## Zr6C2N3O (space group C2/m)
BEEF-vdW results
remark: doubtful: it includes the strain energy of another functional's geometry
energy of mixing from Zr6C5O and Zr6N5O in the C2/m structure: -38.70 meV/atom